Computed values

We ran PBE on a (110)-oriented orthorhombic NiCo3B2 surface in #42 (d_slab = 3.6 Å) and found that its computed E_gap is 0.00 eV.

When the point defect Co(Ni)^× in tetragonal NiCoSi4 in #123 (24-atom supercell, referenced to the pure elements) is calculated with PBE (remark: doubtful: it includes the strain energy of another functional's geometry), the E_form is -0.24 eV.

We ran PET-OMAD-S (machine-learned potential) on a (100)-oriented orthorhombic GeSi3 surface in #42 (H-terminated 7.8 Å slab) and found that its E_surf with the bulk solid and H2 molecules as reference states is 0.202 J m⁻².

When trigonal Ti2HfC3 in #164 is calculated with r2SCAN, the electronic DOS in a window of about ±0.4 eV centered on the Fermi energy is 0.132 states/eV per atom.

We ran PBE on the (11-20) surface of CsRbClI in R3m (7.7 Å film) and found that its computed E_gap is 3.32 eV.

When a two-dimensional structure of tetragonal bismuthyl iodide (thickness 1 layer) is calculated with rev-vdW-DF2, the conduction band minimum below the vacuum level is 4.94 eV.

When 211 MAX phase vanadium aluminum carbide is calculated with rSCAN, the electronic DOS in a window of about ±0.4 eV centered on the Fermi energy is 0.528 states/eV per atom.

We ran PET-MAD-S 1.6 (machine-learned potential) on tetragonal RuTiGe in #129 and found that its compression modulus is 151 GPa.